Calculated properties

Ge4Se3S (space group P-1), Si_Se, ordered alloy, Wyckoff position 2i, coordinated by 3 Ge at an average distance of 2.57 Å by DD-RSH-CAM => dNN(Si–Ge) at q = -1 2.47 Å, Si off-site displacement, q = -1 0.20 Å, dNN(Si–Ge) at q = -2 2.47 Å, Si off-site displacement, q = -2 0.07 Å